compound; system; method; remark; Cl–N bond length to the surface [Å]; height along the surface normal, measured from the adsorbate-free slab's topmost heavy atom [Å]
β-Si3N4 (0001) surface without adsorbates; Cl atom (bonded to N of the surface) of reacted ClF3 (split into Cl (on N) and 3 × F (on Si)), surface coverage 0.67 nm⁻²; r²SCAN+rVV10; "the surface is metastable, as it has a lower form; other products may be lower"; 1.74; 0.9